{"compound": "GeCSi3", "space_group": "Cm", "method": "DFT-PBE", "remark": "doubtful: the cell and its end members may not have kept one structure", "energy of mixing from Ge2Si3 and C2Si3 in the Cm structure [meV/atom]": -24.43}